Formula & System & Functional & Remark & Result \\
\hline
B in place of one Si atom 0.6 Å below the Si-terminated hexagonal MoSi2(10-11) surface & - & rev-vdW-DF2 & - & height of B relative to the top atomic plane of the clean surface -1.19 Å; off-site displacement of B 0.65 Å; nearest-neighbor B–Si distance 2.11 Å; nearest-neighbor B–Mo distance 2.27 Å; AIM atomic charge q_B -0.79 e; greatest distance moved by a host atom 0.14 Å \\
TiSi$_{2}$(111) (Strukturbericht C54, Si termination) with B on one top-plane Si site & axes a < b < c & rev-vdW-DF2 & the clean surface is partly reconstructed & height of B relative to the top atomic plane of the clean surface -0.56 Å; off-site displacement of B 0.62 Å; nearest-neighbor B–Si distance 1.95 Å; nearest-neighbor B–Ti distance 2.36 Å; AIM atomic charge q_B -1.53 e; greatest distance moved by a host atom 0.15 Å \\
subsurface boron occupying an interstitial position in Al-terminated Al$_{3}$Ta(110) & 1.4 B atoms/nm², most stable site 2.15 to 5 Å deep & rev-vdW-DF2 & - & height of B relative to the top atomic plane of the clean surface -5.26 Å; nearest-neighbor B–Al distance 2.03 Å; nearest-neighbor B–Ta distance 2.10 Å; AIM atomic charge q_B -2.82 e \\
Al/Ni-terminated NiAl(110) with B at the transition state for inward diffusion & 1.4 B atoms/nm², between its most stable site on the surface and that up to 2.15 Å deep & rev-vdW-DF2 & - & height of B relative to the top atomic plane of the clean surface -0.39 Å; nearest-neighbor B–Ni distance 1.90 Å; nearest-neighbor B–Al distance 2.09 Å; AIM atomic charge q_B -1.17 e \\